First-principles data

hybrid DFT (HSE06) run on rhombohedral lanthanum gallium iron oxide La₂GaFeO₆ in No. 148 (remark: not the ground state; without LO-TO splitting) finished: highest optical phonon frequency at Γ = 718 cm-1
PET-OMAD-S (machine-learned potential) run on tetragonal lithium lutetium aluminum oxide Li₂LuAlO₄ in No. 121 (remark: doubtful: it relaxed to a cell whose proportions differ from the given one's by over 8%; without LO-TO splitting) finished: highest optical phonon frequency at Γ = 696 cm-1